Computed values

| Formula | Symmetry | Theory | Transverse speed of sound in a polycrystal [km/s] | Elastic Debye temperature [K] |
|---|---|---|---|---|
| intermetallic Nb2Ni3Pt | C2, No. 5 | DFT (r2SCAN) | 2.526 | 354.0 |
| ordered SrS0.25Se0.75 | Pmmm, No. 47 | DFT-PBEsol | 2.619 | 281.4 |
| Li4CuNCl2 | Immm, No. 71 | HISS | 3.130 | 416.0 |
| AlIn2GaS2Se4 | P1 | DFT-PBEsol | 1.888 | 211.8 |
| Y2SSe2 | Immm, No. 71 | DFT-PBEsol | 2.391 | 264.6 |
| ordered Ba0.5Sr0.5AgGa3 | Amm2, No. 38 | MACE-MPA-0 (machine-learned potential) | 1.870 | 218.6 |
| intermetallic TaPt | Pmma, No. 51 | DFT (LDA) | 2.509 | 334.1 |
| ordered Ga0.5Al0.5As0.5Sb0.5 | Pmc21, No. 26 | DFT-PBEsol | 2.664 | 299.0 |